DFT results

a collision-limit estimate on PBE0-D3(BJ) run on the gas-phase reaction [InCl2(SMe)]2 → 2 InCl2(SMe) (remark: not checked against measurements) finished: upper-bound log10 k(p→∞) at 200 °C, with k in s⁻¹ = 0.8, upper-bound log10 k(p→∞) at 300 °C, with k in s⁻¹ = 4.1, upper-bound log10 k(p→∞) at 400 °C, with k in s⁻¹ = 6.5
optB88-vdW//rev-vdW-DF2 run on scission of surface-bound SiCl3CH3 into surface-bound CH3 and SiCl3 on Cu(111) (remark: not checked against measurements) finished: energy of reaction with all species adsorbed separately = 0.60 eV
HSE06 run on F-doped amorphous Ga-Zn-O (one F_O, Ga:Zn = 2:1), O site, first coordination shell in the undefected structure: 3 Ga at 1.87, 1.90, 1.94 Å (remark: a learned potential made the glass; not checked against measurements; one site in one model) finished: incorporation energy of ½F2 into the O vacancy (initial charge 0, final charge +1, Fermi energy at the CBM, negative if exothermic) = -3.42 eV, incorporation energy of ½F2 into the O vacancy (initial charge +2, final charge +1, Fermi energy at the CBM, negative if exothermic) = -4.74 eV
transition-state theory on optB88-vdW//r²SCAN+rVV10 run on bare TiN(100), reaction [Cl]* + Ru(EtCp)2 → EtCp* + [Cl]Ru(EtCp) (Ru(EtCp)2 = bis(ethylcyclopentadienyl)ruthenium) at a full inhibitor layer of trichloro(propyl)silane (bound by Si(nPr)Cl3 → SiC3H7Cl2* + Cl*; 1.7 per nm²), less one molecule per cell,, 1.78 nm² cell, gas at 10 Pa (remark: not checked against measurements; no saddle was found; the products lie above the transition state; with estimated vibrations) finished: log10 of the reaction probability at 250 °C = -27.4
r²SCAN ΔSCF on r²SCAN+rVV10 geometries run on amorphous SiO2 bearing 4.1 silicon-bound CH3 groups per square nanometer, F atom (in CHF2; bonded to C; one of 2 alike) of reacted CF2 (turned into CHF2 (with H from the slab, on C)), surface coverage 0.69 nm⁻² (remark: not checked against measurements; one small patch, and a learned potential made the glass; other products may be lower) finished: F 1s binding energy shift relative to F bonded to C in gas-phase CF2 = -3.61 eV, initial-state contribution to the F 1s core-level shift relative to F bonded to C in gas-phase CF2 = -2.48 eV, F 1s BE shift due to final-state effects, referenced to F bound to C in CF2 vapor = -1.13 eV
optB88-vdW//rev-vdW-DF2 run on MoOCl2* on Si-terminated Mo5Si3(110) (remark: the same calculation in rev-vdW-DF2 missed its lab check on binding energies) finished: harmonic ΔG_ads at 200 °C, 10 Pa = -2.34 eV, harmonic ΔG_ads at 300 °C, 10 Pa = -2.02 eV, harmonic ΔG_ads at 400 °C, 10 Pa = -1.71 eV
r2SCAN run on amorphous In-Ga-Zn oxide (In:Ga:Zn = 1:1:2), O atom (bonded to 2 In and 2 Zn; 3.13 Å from the defect) at an O vacancy holding one H (charge -1; as H on metal; the missing O was bonded to 3 In and 1 Zn; nearest metals Zn at 1.9 Å, In at 2.2 Å, In at 2.6 Å, In at 3.1 Å and Zn at 3.7 Å) (remark: not checked against measurements; a learned potential made the glass; metals trap two of the electrons, and in HSE06 such forms are almost never as stable as charge +1; includes a lasting rearrangement of the glass; without the cell's charged background, about 0.2 eV higher per unit of positive charge; with the core hole its sign may differ) finished: initial-state oxygen 1s core-electron binding energy minus its mean value in the film without defects = -0.06 eV, initial-state O 1s core-level binding energy shift relative to the same atom in the defect-free structure = -0.03 eV
scalar-relativistic Hartree-Fock run on isolated system of one neutral oxygen atom and one neutral silver atom, lowest-energy state found, with respect to the isolated atoms (remark: not checked against measurements) finished: interaction energy ΔE_int at 0.2 Å = 7139.2 eV, interaction energy ΔE_int at 0.25 Å = 4430.6 eV, interaction energy ΔE_int at 0.3 Å = 2888.9 eV, interaction energy ΔE_int at 0.35 Å = 1978.0 eV, interaction energy ΔE_int at 0.4 Å = 1412.9 eV, interaction energy ΔE_int at 0.45 Å = 1035.4 eV